OFR2 gives zirconium digermanide in I4/mmm a ΔEf of -0.3 eV atom⁻¹.
RPA@r²SCAN gives Ni3PtO6 in R3 (remark: not the ground state) a ΔEf of -0.8 eV atom⁻¹.
DFT-LDA gives Ag2AlFeCl6I2 in P1 (spins ferromagnetic) (remark: doubtful: it includes the strain energy of another functional's geometry) a ΔEf of -1.0 eV atom⁻¹.
AM05 gives Ag3RhSc4 in P4/mmm (remark: doubtful: it includes the strain energy of another functional's geometry) a ΔEf of -0.5 eV atom⁻¹.
r²SCAN+SOC predicts that Pb2GeTe4 in P21/m (remark: doubtful: it includes the strain energy of another functional's geometry) has a ΔEf of -0.2 eV atom⁻¹.
PET-OMat-S (machine-learned potential) predicts that LaCu2Ga in P63/mmc has a ΔEf of -0.4 eV atom⁻¹.
MACE-MPA-0 (machine-learned potential) predicts that Ga5InP2As4 in P3m1 has a ΔEf of -0.3 eV atom⁻¹.
DFT-LDA predicts that Re5Ta4Ti in P4/mmm (remark: doubtful: it includes the strain energy of another functional's geometry) has a ΔEf of -0.4 eV atom⁻¹.